DFT results

amorphous SiO2 with 4.1 OH per nm², Mo(CO)6 adsorbed on a full inhibitor layer of (dimethylamino)dimethyl(octyl)silane (bound by SiMe2(nOct)(NMe2) + H* → SiC10H23* + C2H7N; 2.8 per nm²), less one molecule per cell,, 1.45 nm² cell
functional: transition-state theory on ωB97M-V//r2SCAN+rVV10
remark: not checked against measurements; a better pose may have been missed; one patch of a glass that a learned potential made; the reference layer relaxed to a lower form; the slab has a lower form; with estimated vibrations
activation energy for molecular desorption from the Arrhenius equation at 250 °C: 0.46 eV
log10[k_des,mol (s⁻¹)] at 150 °C: 10.9
log10[k_des,mol (s⁻¹)] at 250 °C: 12.0
log10[k_des,mol (s⁻¹)] at 350 °C: 12.7

Mo(110), with half a layer of O in threefold hollows (2×1), bis(ethylcyclopentadienyl)ruthenium adsorbed on a full inhibitor layer of butanethiol (bound by BuSH → C4H9S* + ½ H2; 5.0 per nm²), 1.82 nm² cell
functional: transition-state theory on r2SCAN+rVV10
remark: not checked against measurements; with estimated vibrations
activation energy for molecular desorption from the Arrhenius equation at 250 °C: 0.72 eV
log10 of the prefactor of molecular desorption in s⁻¹ at 250 °C: 18.2
log10[k_des,mol (s⁻¹)] at 150 °C: 9.7
log10[k_des,mol (s⁻¹)] at 250 °C: 11.3
log10[k_des,mol (s⁻¹)] at 350 °C: 12.4

amorphous Si3N4 with 4.3 NH2 and 4.3 NH per 100 Å² of surface, HfCl4 adsorbed on a full inhibitor layer of pinacolborane (bound by HBpin + H* → BC6H12O2* + H2; 1.7 per nm²), less one molecule per cell,, 1.16 nm² surface unit cell
functional: transition-state theory on r2SCAN+rVV10
remark: not checked against measurements; one patch of a glass that a learned potential made; the slab has a lower form; with estimated vibrations
activation energy for molecular desorption from the Arrhenius equation at 250 °C: 2.06 eV
log10 of the prefactor of molecular desorption in s⁻¹ at 250 °C: 19.2
log10[k_des,mol (s⁻¹)] at 150 °C: -5.4
log10[k_des,mol (s⁻¹)] at 250 °C: -0.7
log10[k_des,mol (s⁻¹)] at 350 °C: 2.5

clean W(110), H2O adsorbed on a full inhibitor layer of benzenethiol (bound by PhSH → C6H5S* + ½ H2; 2.0 per nm²), 1.48 nm² surface unit cell
functional: transition-state theory on rev-vdW-DF2//r2SCAN+rVV10
remark: r2SCAN+rVV10 missed its lab check on layers' densities and losses
activation energy for molecular desorption from the Arrhenius equation at 250 °C: 0.17 eV
log10[k_des,mol (s⁻¹)] at 150 °C: 12.5
log10[k_des,mol (s⁻¹)] at 250 °C: 12.9

amorphous HfO2 with 6.7 OH/nm², H2O adsorbed on a full inhibitor layer of aniline (bound by aniline + OH* → C6H6N* + H2O; 4.2 per nm²), 1.19 nm² surface unit cell
functional: transition-state theory on optB88-vdW//r2SCAN+rVV10
remark: r2SCAN+rVV10 missed its lab check on layers' densities and losses; one patch of a glass that a learned potential made
activation energy for molecular desorption from the Arrhenius equation at 250 °C: 0.84 eV
log10[k_des,mol (s⁻¹)] at 150 °C: 6.2
log10[k_des,mol (s⁻¹)] at 250 °C: 8.1
log10[k_des,mol (s⁻¹)] at 350 °C: 9.4
log10[k_des,mol (s⁻¹)] at 450 °C: 10.3

amorphous WO3 with an OH density of 4.1 nm⁻², as a model of native W oxide, HfCl4 adsorbed on a full inhibitor layer of butylphosphonic acid (bound by BuPO3H2 + OH* → PC4H10O3* + H2O; 1.4 per nm²), 1.46 nm² surface unit cell
functional: transition-state theory on optB88-vdW//r2SCAN+rVV10
remark: not checked against measurements; one patch of a glass that a learned potential made; the adsorbed precursor has a lower state, perhaps behind a barrier; with estimated vibrations
activation energy for molecular desorption from the Arrhenius equation at 250 °C: 1.17 eV
log10[k_des,mol (s⁻¹)] at 150 °C: 3.5
log10[k_des,mol (s⁻¹)] at 250 °C: 6.2
log10[k_des,mol (s⁻¹)] at 350 °C: 8.0

clean Ru(0001), bis(ethylcyclopentadienyl)ruthenium adsorbed on a full inhibitor layer of phenylphosphonic acid (bound by PhPO3H2 → PC6H6O3* + ½ H2; 1.9 per nm²), less one molecule per cell,, 1.57 nm² surface unit cell
functional: transition-state theory on optB88-vdW//r2SCAN+rVV10
remark: not checked against measurements; with estimated vibrations
activation energy for molecular desorption from the Arrhenius equation at 250 °C: 1.55 eV
log10[k_des,mol (s⁻¹)] at 150 °C: 0.0
log10[k_des,mol (s⁻¹)] at 250 °C: 3.5
log10[k_des,mol (s⁻¹)] at 350 °C: 5.9

clean TiN(100), dicarbonyl(cyclopentadienyl)(ethyl)ruthenium adsorbed on a full inhibitor layer of bis(dimethylamino)dimethylsilane (bound by SiMe2(NMe2)2 → SiC4H12N* + C2H6N*; 1.1 per nm²), 1.78 nm² surface unit cell
functional: transition-state theory on optB88-vdW//r2SCAN+rVV10
remark: not checked against measurements; its electronic state is in doubt; with estimated vibrations
activation energy for molecular desorption from the Arrhenius equation at 250 °C: 0.98 eV
log10[k_des,mol (s⁻¹)] at 150 °C: 7.3
log10[k_des,mol (s⁻¹)] at 250 °C: 9.6
log10[k_des,mol (s⁻¹)] at 350 °C: 11.1

bare amorphous Al2O3, tetrakis(tert-butoxo)hafnium adsorbed, 1.11 nm² cell
functional: transition-state theory on r2SCAN+rVV10
remark: crowded by its periodic images; one patch of a glass that a learned potential made
activation energy for molecular desorption from the Arrhenius equation at 250 °C: 3.75 eV
log10 of the prefactor of molecular desorption in s⁻¹ at 250 °C: 23.3
log10[k_des,mol (s⁻¹)] at 150 °C: -21.4
log10[k_des,mol (s⁻¹)] at 250 °C: -12.9
log10[k_des,mol (s⁻¹)] at 350 °C: -7.1
log10[k_des,mol (s⁻¹)] at 450 °C: -2.9

amorphous MoO3 with an OH density of 4.1 nm⁻², as a model of native Mo oxide, bis(ethylcyclopentadienyl)ruthenium adsorbed on a full inhibitor layer of pyridine (bound by pyridine → C5H4N* + H*; 2.0 per nm²), 1.46 nm² surface unit cell
functional: transition-state theory on r2SCAN+rVV10
remark: not checked against measurements; a structure isn't fully relaxed; one patch of a glass that a learned potential made; with estimated vibrations
activation energy for molecular desorption from the Arrhenius equation at 250 °C: 0.87 eV
log10 of the prefactor of molecular desorption in s⁻¹ at 250 °C: 18.2
log10[k_des,mol (s⁻¹)] at 150 °C: 7.9
log10[k_des,mol (s⁻¹)] at 250 °C: 9.9
log10[k_des,mol (s⁻¹)] at 350 °C: 11.2

clean Cu(100), tetrakis(dimethylamido)hafnium adsorbed on a full inhibitor layer of aniline (bound by aniline → C6H6N* + ½ H2; 3.9 per nm²), less one molecule per cell,, 1.01 nm² surface unit cell
functional: transition-state theory on r2SCAN+rVV10
remark: not checked against measurements; with estimated vibrations
activation energy for molecular desorption from the Arrhenius equation at 250 °C: 0.97 eV
log10 of the prefactor of molecular desorption in s⁻¹ at 250 °C: 19.1
log10[k_des,mol (s⁻¹)] at 150 °C: 7.6
log10[k_des,mol (s⁻¹)] at 250 °C: 9.8
log10[k_des,mol (s⁻¹)] at 350 °C: 11.3

clean CoSi2(111) surface with Si-Co-Si trilayer termination, tricarbonyl(trimethylenemethane)ruthenium adsorbed on a full inhibitor layer of aniline (bound by aniline → C6H6N* + H*; 3.6 per nm²), 1.10 nm² surface unit cell
functional: transition-state theory on optB88-vdW//r2SCAN+rVV10
remark: not checked against measurements; with estimated vibrations
activation energy for molecular desorption from the Arrhenius equation at 250 °C: 0.66 eV
log10[k_des,mol (s⁻¹)] at 150 °C: 9.6
log10[k_des,mol (s⁻¹)] at 250 °C: 11.2
log10[k_des,mol (s⁻¹)] at 350 °C: 12.2

clean c-TaN(100), distorted, MoCl5 adsorbed, 1.54 nm² surface unit cell
functional: transition-state theory on rev-vdW-DF2//r2SCAN+rVV10
remark: not checked against measurements; a structure isn't fully relaxed; includes a rearrangement of the surface; its electronic state is in doubt; the ideal slab's distortion is peculiar to this cell
activation energy for molecular desorption from the Arrhenius equation at 250 °C: 6.95 eV
log10[k_des,mol (s⁻¹)] at 150 °C: -63.4
log10[k_des,mol (s⁻¹)] at 250 °C: -47.5
log10[k_des,mol (s⁻¹)] at 350 °C: -36.8
log10[k_des,mol (s⁻¹)] at 450 °C: -29.1

bare Ir(111), MoO2Cl2 adsorbed on a full inhibitor layer of aniline (bound by aniline → aniline*; 1.3 per nm²), less one molecule per cell,, 1.59 nm² cell
functional: transition-state theory on rev-vdW-DF2//r2SCAN+rVV10
remark: not checked against measurements; a better pose may have been missed; with estimated vibrations
activation energy for molecular desorption from the Arrhenius equation at 400 °C: 2.02 eV
log10[k_des,mol (s⁻¹)] at 250 °C: -1.6
log10[k_des,mol (s⁻¹)] at 400 °C: 2.8
log10[k_des,mol (s⁻¹)] at 550 °C: 5.5